First-principles data

C8H8N6O3 (P-1) by DFT-HSE06 => calculated band gap 3.47 eV
C1 In1 N1 Zr3 (P-3m1) by DFT-r2SCAN => formation energy -1.17 eV per atom